Calculated properties

Task: estimate the PET-OMat-S (machine-learned potential) result for Sr2CoO2ClI (I4mm).
Answer: average volume per atom 21.6 Å³ per atom